Q: What does DFT-PBEsol give for the (100) facet of petříčekite (CuSe2) (9.9 Å thick)?
A: The E_vac − EF is 4.99 eV.

Task: estimate the PW91 result for the (100) surface of Co3Ag (I4/mmm) (7.4 Å film).
Answer: E_vac − EF 4.19 eV

Q: What does DFT-PBEsol give for the (010) NbWMo2 surface (#65) (9.0 Å thick)?
A: The E_vac − EF is 4.68 eV.

Q: What does DFT-PBEsol give for the (001) surface of LaNiSi2 (Cmcm) (4.1 Å film)?
A: The E_vac − EF is 3.71 eV.